crystal; system; functional; remark; energy change on moving the solute from a substitutional site in bulk Mo to the segregation site [eV]
Rh at a Σ = 11 (332)[1-10] symmetric tilt GB in body-centred cubic Mo; most open Mo substitutional site, solute coverage 1/0.93 nm⁻²; r²SCAN; this method missed its lab check; -0.69